Calculations on an N atom (in C2H6N; bonded to 2 C, and to Hf of the surface) of the adsorbed product of the step Zr(NMe2)4 → Zr(NMe2)3* + NMe2* on bare (-111) surface of monoclinic HfO2 (coverage 0.76 per nm²) with r²SCAN ΔSCF on r²SCAN+rVV10 geometries (remark: not checked against measurements; the product may have lower forms) yield a N 1s core-electron binding energy shift (ΔCEBE) from N attached to 2 C and one Zr in gaseous Zr(N(CH3)2)4 of -0.76 eV, an initial-state contribution to the N 1s core-level shift relative to N bonded to 2 C and Zr in gas-phase Zr(NMe2)4 of 0.24 eV and a core-hole screening contribution to the nitrogen 1s shift relative to N bonded to 2 C and Zr in gaseous Zr(NMe2)4 of -1.00 eV.
With r²SCAN ΔSCF on HSE06 geometries, we obtain for an N atom (bonded to 3 Si at 1.70 to 1.71 Å; 3.3 Å from the defect's centre; 5.6 Å into the amorphous Si3N4 from the other interface) at a Si dangling bond (backed by three N) (charge -1; 6.9 Å into the amorphous Si3N4 from the interface) in a stack of SiO2 on Si3N4 (remark: atoms' shifts narrowly missed their lab check; one small model of the interface) a N 1s chemical shift from the average binding energy in the bulk-like region of the amorphous Si3N4 in the absence of the defect of -0.76 eV.
Calculations on boron on the nitrogen site next to an oxygen substitutional on nitrogen in h-BN (space group P63/mmc) (at the measured lattice, charge -1, atom: N with 3 B at 1.42 to 1.53 Å, 2.8 Å from the defect) with r²SCAN ΔSCF (remark: such values missed their lab check) yield a N 1s core-electron binding energy shift (ΔCEBE) relative to the pristine lattice of -1.83 eV, a N 1s initial-state CLS vs. defect-free bulk of -1.65 eV and a ΔE_B(N 1s) due to final-state effects (vs. the pristine host) of -0.18 eV.
Calculations on an N atom (bonded to 2 C and Ti; one of 2 alike) of intact adsorbed Ti(NMe2)4 on hydroxylated monoclinic ZrO2 (-111) facet with 4.5 μ-OH groups per nm² (coverage 0.75 per nm²) with PBEsol ΔSCF on r²SCAN+rVV10 geometries (remark: not checked against measurements; a bond of the surface opens) yield a N 1s core-level shift (CLS) referenced to N bonded to 2 C and Ti in a free Ti(NMe2)4 molecule of -0.33 eV.
Calculations on an N atom (in C10H29N5Ta; bonded to 2 C and Ta, and to Si of the surface; N-C 1.50 to 1.51 Å, N-Ta 2.25 Å, N-surface Si 1.84 Å) of reacted Ta(NMe2)5 (split into C8H23N4Ta (on N and Si), H (on N) and C2H6N (on Si)) on clean (0001) surface of β-Si3N4 (coverage 0.67 per nm²) with HSE06 ΔSCF on r²SCAN+rVV10 geometries (remark: not checked against measurements; the surface is metastable, as it has a lower form; other products may be lower) yield a N 1s core-level shift vs. N bonded to 2 C and Ta in gas-phase Ta(NMe2)5, averaged over 5 such atoms of 2.29 eV.
Calculations on an aluminum substitutional on gallium next to a lithium substitutional on gallium in GaN (charge -2, atom: N with 1 Al at 1.82 Å, 2 Ga at 1.88 to 1.89 Å and 1 Li at 2.05 Å, 1.8 Å from the defect) with HSE06 ΔSCF on r²SCAN geometries (remark: such values missed their lab check) yield a N 1s core-electron binding energy shift (ΔCEBE) relative to the pristine lattice of -1.97 eV.
With PBEsol ΔSCF on HSE06 geometries, we obtain for an N atom (bonded to 1 Al at 1.91 Å and 3 Ga at 1.94 to 1.96 Å; 3.2 Å from the defect's centre; 4.1 Å into the Al0.25Ga0.75N from the interface at the N face (000-1) of GaN) at an N vacancy (charge +1; 4.1 Å into the Al0.25Ga0.75N from the interface at the N face (000-1) of GaN) in a stack of commensurately strained Al0.25Ga0.75N on (0001) GaN (remark: atoms' shifts narrowly missed their lab check; one small model of the interface; the alloy is an ordered stand-in) a N 1s BE shift vs. the same atom without the defect of 0.35 eV, a N 1s initial-state shift referenced to the same atom without the defect of 0.45 eV and a final-state term of ΔE_B(N 1s) relative to the same atom in the defect-free model of -0.10 eV.
With RPBE ΔSCF on r²SCAN+rVV10 geometries, we obtain for an N atom (bonded to H, C and Si) of intact adsorbed SiH2(NHtBu)2 on clean C54-TiSi2(001) slab (coverage 0.64 per nm²) (remark: not checked against measurements; the thin slab distorts; the surface is metastable, as it has a lower form; at best metastable, as a reacted form is lower) a core-level N 1s binding-energy shift (relative to N bonded to H, C and Si in gaseous SiH2(NHtBu)2, after adding the adsorbate-free surface's work function) of -1.25 eV.
Calculations on an N atom (in a molecule with no bond to the surface; bonded to 2 C and Ta; N-C 1.44 to 1.45 Å, N-Ta 2.03 Å; one of 4 alike) of intact adsorbed Ta(NMe2)5 on surface-hydroxylated (0001) α-Al2O3 (areal density of bridging OH = 15.3 nm⁻²) (coverage 0.73 per nm²) with r²SCAN ΔSCF on r²SCAN+rVV10 geometries (remark: not checked against measurements) yield a N 1s core-level shift vs. N bonded to 2 C and Ta in gas-phase Ta(NMe2)5, averaged over 4 such atoms of -0.77 eV, an initial-state part of the N 1s shift relative to N bonded to 2 C and Ta in gaseous Ta(NMe2)5, a mean over 4 such atoms of -0.10 eV and a ΔE_FS(N 1s) relative to N bonded to 2 C and Ta in gaseous Ta(NMe2)5, mean over 4 such atoms of -0.67 eV.
Calculations on an N atom (bonded to C and Ta) of intact adsorbed Ta(NtBu)(NEt2)3 on pristine p(2×2)-reconstructed Si(100) with buckled dimers (coverage 0.42 per nm²) with HSE06 ΔSCF on r²SCAN+rVV10 geometries (remark: not checked against measurements; at best metastable, as a reacted form is lower) yield a core-level N 1s binding-energy shift (relative to N bonded to C and Ta in gaseous Ta(NtBu)(NEt2)3) of 0.76 eV.
With HSE06 ΔSCF on r²SCAN+rVV10 geometries, we obtain for an N atom (in C10H31N5Ta; bonded to 2 C and Ta; one of 3 alike) of reacted Ta(NMe2)5 (turned into C10H31N5Ta (with H from the slab, on Ga and O)) on a-InGaZnO4 with OH coverage of 6.9 nm⁻² (coverage 0.86 per nm²) (remark: not checked against measurements; one small patch, and a learned potential made the glass; the surface is metastable, as it has a lower form; other products may be lower) a N 1s core-level shift vs. N bonded to 2 C and Ta in gas-phase Ta(NMe2)5, averaged over 5 such atoms of 0.10 eV.
With PBEsol ΔSCF on HSE06 geometries, we obtain for an N atom (bonded to 1 H at 1.01 Å and 2 Si at 1.72 to 1.73 Å; bonded to the added H; 0.4 Å into the amorphous Si3N4 from the interface) at interstitial H (charge 0; spin moment 1 μB; 0.3 Å into the Si from the interface) in a stack of Si3N4 on Si(001) (remark: atoms' shifts narrowly missed their lab check; one small model of the interface; the mean of any spin-split line; the H stays a proton, with its electrons on the stack's own atoms) a N 1s chemical shift from the average binding energy in the bulk-like region of the amorphous Si3N4 in the absence of the defect of -0.21 eV.
Calculations on an N atom (in C6H18N3Ta; bonded to 2 C and Ta; one of 3 alike) of the adsorbed product of the step O-H* + O-Ta(NMe2)4* → (O)2Ta(NMe2)3* + HNMe2 (earlier: Ta(NMe2)5 binds at O-H and loses NMe2 as HNMe2) on a-Ta2O5 with OH coverage of 4.7 nm⁻² (coverage 0.79 per nm²) with PBEsol ΔSCF on r²SCAN+rVV10 geometries (remark: not checked against measurements; one small patch, and a learned potential made the glass; the surface is metastable, as it has a lower form; the product may have lower forms) yield a N 1s core-level shift vs. N bonded to 2 C and Ta in gas-phase Ta(NMe2)5, averaged over 5 such atoms of 0.67 eV.
With r²SCAN ΔSCF on r²SCAN+rVV10 geometries, we obtain for an N atom (bonded to 2 C and Si, and to Si of the surface) of intact adsorbed SiH(NMe2)3 on dried a-SiO2 with strained, exposed Si atoms and 1.4 free OH groups per nm² (coverage 0.69 per nm²) (remark: not checked against measurements; one small patch, and a learned potential made the glass; the surface is metastable, as it has a lower form; at best metastable, as a reacted form is lower) a N 1s CLS (ref.: N bonded to 2 C and Si in SiH(NMe2)3 gas) of 2.46 eV, a N 1s XPS binding energy shift due to initial-state effects, relative to N attached to 2 C and Si in 3DMAS vapor of 3.47 eV and a ΔE_FS, final-state part of the N 1s CLS referenced to N bound to 2 C and Si in gaseous HSi(NMe2)3 of -1.01 eV.
With RPBE ΔSCF on r²SCAN+rVV10 geometries, we obtain for an N atom (bonded to 2 C and Hf; N-C 1.45 Å, N-Hf 2.04 Å) of intact adsorbed Hf(NEtMe)4 on clean Cu(111) (coverage 0.67 per nm²) (remark: not checked against measurements) a core-level N 1s binding-energy shift (relative to N bonded to 2 C and Hf in gaseous Hf(NEtMe)4, after adding the adsorbate-free surface's work function) of -0.15 eV.
With r²SCAN ΔSCF, we obtain for an N atom (bonded to 1 N at 1.40 Å and 4 Ti at 1.99 to 2.15 Å; 2.4 Å from the defect's centre; 0.4 Å into the electrode from the electrode's outer plane) at interstitial F (2.3 Å into the electrode from the electrode's outer plane) in a stack of monoclinic HfO2(010) between TiN(001) electrodes (remark: atoms' shifts narrowly missed their lab check; one small model of the interface; the stack has a lower, rebuilt form; includes a wider rearrangement of the stack; atoms move off their sites) a N 1s BE shift vs. the same atom without the defect of 1.02 eV.
With r²SCAN ΔSCF, we obtain for a lanthanum substitutional on hafnium next to a nitrogen substitutional on oxygen in HfZrO4 (space group Pc) (polar orthorhombic phase, Hf and Zr in alternate (001) planes, charge 0, on the O site with 2 Hf at 2.12 to 2.24 Å and 2 Zr at 2.15 to 2.26 Å, atom: N with 1 O at 1.52 Å, 1 Hf at 2.14 Å, 2 Zr at 2.14 to 2.40 Å and 1 La at 2.50 Å, part of the defect) (remark: such values missed their lab check) a N 1s core-level binding energy shift relative to substitutional N on the O site in charge state -1 of 3.01 eV, an initial-state contribution to the N 1s core-level shift relative to substitutional N on the O site in charge state -1 of 2.72 eV and a core-hole screening contribution to the N 1s binding-energy shift with respect to substitutional N_O with charge -1 of 0.29 eV.
With HSE06 ΔSCF on r²SCAN+rVV10 geometries, we obtain for an N atom (bonded to H and 2 C, and to Si of the surface) of intact adsorbed HNMe2 on bare Si0.5Ge0.5(100) in the p(2×2) buckled-dimer reconstruction (coverage 0.82 per nm²) (remark: not checked against measurements; one random arrangement of the alloy) a N 1s core-level shift relative to N bonded to H and 2 C in gas-phase HNMe2 of 1.31 eV.